crystal & space group & case & functional & remark & result \\
\hline
W6ZnSiSe6 & P-6 & +1.5% uniaxial strain along [0001] & LAK & - & density of states within about 0.4 eV of the Fermi energy 0.282 states/eV per atom \\
BaMg$_2$P$_2$ & P$\bar{3}$m1, trigonal & - & r2SCAN & - & formation energy from the elements -1.1 eV per atom \\
Cu2Cd3Sn3O8 & C2 & - & SevenNet-0+D3(BJ) (machine-learned potential) & doubtful: it relaxed to a cell whose proportions differ from the given one's by over 8% & Hill-averaged shear modulus G$_H$ 12.39 GPa; polycrystalline Young's modulus (Hill) 34.73 GPa; Voigt-Reuss-Hill Poisson ratio ν$_{VRH}$ 0.402; longitudinal wave velocity of the polycrystalline aggregate 3.373 km/s; aggregate shear-wave velocity V$_S$ 1.369 km/s; elastic-constant Debye temperature T$_D$ 187.6 K \\
KScHf$_2$O$_6$ & P4/mmm, tetragonal & - & MACE-MPA-0 (machine-learned potential) & - & average volume per atom 13 Å^3/atom \\
TiMoN$_2$ & P$\bar{3}$m1, trigonal & at the lattice parameters of HfMoN$_2$ & PBE & - & density of states within about 0.2 eV of the Fermi energy 0.342 states/eV per atom \\
Ho$_2$Gd$_3$Sn$_3$ & P6$_3$/mcm, hexagonal & - & PBE+U & - & formation energy from the elements -0.7 eV per atom \\
Cr$_3$Nb$_3$Si$_2$ & R32, rhombohedral & - & MACE-MPA-0 (machine-learned potential) & - & bulk modulus K 209 GPa \\
WMo3S8 & P-6m2 & -2.4% biaxial strain in the (0001) plane, other dimensions held & rVV10 & - & strain energy 18.70 meV atom⁻¹; average in-plane stress (tensile positive) -7.063 GPa \\